First-principles data

DFT-r2SCAN run on La2Cu3In in Fmmm finished: states at the Fermi level per eV per atom of its element (La 5d) = 1.17, states at the Fermi level per eV per atom of its element (La 4f) = 0.13, states at the Fermi level per eV per atom of its element (Cu 3d) = 0.12, states at the Fermi level per eV per atom of its element (In 5s) = 0.039, states at the Fermi level per eV per atom of its element (In 5p) = 1.57
DFT-r2SCAN run on Tb5Tl3 in I4/mcm finished: reflectance (450 nm) = 34 %, reflectance (550 nm) = 38 %, reflectance (633 nm) = 51 %, reflectance (650 nm) = 53 %
r²SCAN+U+rVV10 shifted to the HSE06 gap run on TlPbCoCl5 in C2/c finished: refractive index at long wavelengths = 1.89, electronic permittivity = 3.56, refractive index at 589 nm = 1.94, birefringence at long wavelengths = 0.054, birefringence at 589 nm = 0.061, Abbe number = 24
r²SCAN+rVV10 run on Rb2Pu3S6 in C2/m finished: formation energy = -1.9 eV per atom
DFT-r2SCAN run on NaCd(BF4)F2 in C2 finished: energy above hull = 66 meV/atom, cohesive energy = 4.40 eV/atom, density = 3.72 g/cm³
DFT-r2SCAN run on Sc2Rh2Zn in Immm finished: absorption of a small sphere in water (400 to 700 nm) = 14 μm²/μm³, absorption of a small sphere in water (700 to 1350 nm) = 6.5 μm²/μm³
DFT-HSE06 run on K3Mg(CO3)(PO4) in Pmmn finished: calculated least direct gap = 6.58 eV, calculated band gap with spin-orbit coupling = 6.58 eV
DFT-r2SCAN run on YPdSi3 in P2/m finished: absorption of a small sphere in water (400 to 700 nm) = 13 μm²/μm³, absorption of a small sphere in water (700 to 1350 nm) = 5.7 μm²/μm³